Computed values

formula  case  method  remark  result
NO* + * → N* + O* on Ru(10-11), with * a surface site  -  harmonic transition-state theory on optB88-vdW//rev-vdW-DF2  the same calculation in rev-vdW-DF2 missed its lab check on barriers  log10 of the forward rate constant in s⁻¹ at 200 °C 12.0; log10 of the forward rate constant in s⁻¹ at 300 °C 12.2; log10 of the forward rate constant in s⁻¹ at 400 °C 12.3; base-10 logarithm of the per-site reverse rate constant in s⁻¹ at 300 °C and unit coverages -7.3
the reaction Ir(MeCp)(chd)* + O* → Ir(cyclo[C(CH2)CHCHCHCH])(chd)* + OH* on Ir(111) precovered with 5.0 O per nm²  1.61 nm² cell, chd: 1,3-cyclohexadiene  harmonic transition-state theory on r2SCAN+rVV10//rev-vdW-DF2  the same calculation in rev-vdW-DF2 missed its lab check on clean surfaces' barriers; may be too fast, as any rise to the separated fragments isn't counted  log10 of the forward rate coefficient in s⁻¹ per surface site at 200 °C, for unit coverages of the reactants 0.4; log10 of the forward rate coefficient in s⁻¹ per surface site at 300 °C, for unit coverages of the reactants 2.4; log10 of the forward rate coefficient in s⁻¹ per surface site at 400 °C, for unit coverages of the reactants 3.9
F-transfer step from adsorbed CF3 to the Co(0001) surface, CF3* → CF2* + F*  -  harmonic transition-state theory on r2SCAN+rVV10//rev-vdW-DF2  the same calculation in rev-vdW-DF2 missed its lab check on barriers  log10 of the forward rate constant in s⁻¹ at 200 °C 11.0; log10 of the forward rate constant in s⁻¹ at 300 °C 11.3; log10 of the forward rate constant in s⁻¹ at 400 °C 11.6; base-10 logarithm of the per-site reverse rate constant in s⁻¹ at 300 °C and unit coverages 3.2
the reaction CH3CH2CHC* → CH3CHCHC* + H* on Si-terminated NbSi2(10-12)  -  harmonic transition-state theory on rev-vdW-DF2  this method missed its lab check on barriers  log10 of the forward rate constant in s⁻¹ at 200 °C 3.4; log10 of the forward rate constant in s⁻¹ at 300 °C 5.0; log10 of the forward rate constant in s⁻¹ at 400 °C 6.2; base-10 logarithm of the per-site reverse rate constant in s⁻¹ at 300 °C and unit coverages 3.1
step NiCl* + H* → Ni* + HCl* on the Al/Ni-terminated NiAl(110) surface  -  harmonic transition-state theory on optB88-vdW//rev-vdW-DF2  the same calculation in rev-vdW-DF2 missed its lab check on barriers; only an estimate, as no saddle converged  log10 of the forward rate coefficient in s⁻¹ per surface site at 200 °C, for unit coverages of the reactants -1.5; log10 of the forward rate coefficient in s⁻¹ per surface site at 300 °C, for unit coverages of the reactants 1.4; log10 of the forward rate coefficient in s⁻¹ per surface site at 400 °C, for unit coverages of the reactants 3.5; base-10 logarithm of the per-site reverse rate constant in s⁻¹ at 300 °C and unit coverages 13.1
scission of surface-bound SiH3CH3 into surface-bound CH3 and SiH3 on the Ni/Si termination of NiSi(111)  -  harmonic transition-state theory on r2SCAN+rVV10//rev-vdW-DF2  the same calculation in rev-vdW-DF2 missed its lab check on barriers  log10 of the forward rate constant in s⁻¹ at 200 °C -1.9; log10 of the forward rate constant in s⁻¹ at 300 °C 0.5; log10 of the forward rate constant in s⁻¹ at 400 °C 2.1; base-10 logarithm of the per-site reverse rate constant in s⁻¹ at 300 °C and unit coverages -11.1; base-10 logarithm of the reactive sticking coefficient at 300 °C -10.9
surface reaction O2* → 2 O* over the Si-terminated (110) plane of Mo3Si  -  harmonic transition-state theory on rev-vdW-DF2  this method missed its lab check on barriers; it probably has a faster way to split  log10 of the forward rate constant in s⁻¹ at 200 °C 13.0; log10 of the forward rate constant in s⁻¹ at 300 °C 13.1; log10 of the forward rate constant in s⁻¹ at 400 °C 13.1; base-10 logarithm of the reactive sticking coefficient at 300 °C 0.0
the reaction MoCp2Cl* + Al(CH3)3Cl* → Mo(CH3)Cp2Cl* + Al(CH3)2Cl* on Mo(110)  -  harmonic transition-state theory on optB88-vdW//rev-vdW-DF2  the same calculation in rev-vdW-DF2 missed its lab check on barriers; a pose with a barely broken bond is lower; close to its periodic image, so may depend on the cell's size; the barrier may be far too high, as the path may not begin at the reactant's lowest pose; only an estimate, as no saddle converged  log10 of the forward rate coefficient in s⁻¹ per surface site at 200 °C, for unit coverages of the reactants -11.0; log10 of the forward rate coefficient in s⁻¹ per surface site at 300 °C, for unit coverages of the reactants -7.1; log10 of the forward rate coefficient in s⁻¹ per surface site at 400 °C, for unit coverages of the reactants -4.4
cleavage of fluorine from surface-bound AlH3F, with AlH3 and F both staying adsorbed, on Al3Ti(110) terminated by aluminum  -  harmonic transition-state theory on RPBE//rev-vdW-DF2  -  log10 of the forward rate constant in s⁻¹ at 200 °C 9.9; log10 of the forward rate constant in s⁻¹ at 300 °C 10.4; log10 of the forward rate constant in s⁻¹ at 400 °C 10.8; base-10 logarithm of the per-site reverse rate constant in s⁻¹ at 300 °C and unit coverages 11.6
scission of surface-bound SiClCH3 into surface-bound CH3 and SiCl on the Co/Si termination of CoSi(100)  -  harmonic transition-state theory on optB88-vdW//rev-vdW-DF2  the same calculation in rev-vdW-DF2 missed its lab check on barriers  log10 of the forward rate constant in s⁻¹ at 200 °C 1.8; log10 of the forward rate constant in s⁻¹ at 300 °C 3.8; log10 of the forward rate constant in s⁻¹ at 400 °C 5.2; base-10 logarithm of the per-site reverse rate constant in s⁻¹ at 300 °C and unit coverages 6.4
the reaction SiClN(CH3)2* → SiN(CH3)2* + Cl* on Si-terminated Mo5Si3(110)  -  harmonic transition-state theory on optB88-vdW//rev-vdW-DF2  the same calculation in rev-vdW-DF2 missed its lab check on barriers  log10 of the forward rate constant in s⁻¹ at 200 °C 7.1; log10 of the forward rate constant in s⁻¹ at 300 °C 8.1; log10 of the forward rate constant in s⁻¹ at 400 °C 8.8; base-10 logarithm of the per-site reverse rate constant in s⁻¹ at 300 °C and unit coverages 4.0
the reaction Ni(tmeda)Cl* → Ni(tmeda)* + Cl* on Ni-terminated δ-Ni2Si(100) (axes b < a < c)  tmeda: tetramethylethylenediamine  harmonic transition-state theory on RPBE//rev-vdW-DF2  -  log10 of the forward rate constant in s⁻¹ at 200 °C 12.5; log10 of the forward rate constant in s⁻¹ at 300 °C 12.5; log10 of the forward rate constant in s⁻¹ at 400 °C 12.4; base-10 logarithm of the per-site reverse rate constant in s⁻¹ at 300 °C and unit coverages 8.7